Simulation summary

According to r2SCAN, InTiZr$_{6}$ in P4/mmm, #123 has a DOS at the Fermi level of 1.15 per eV per atom.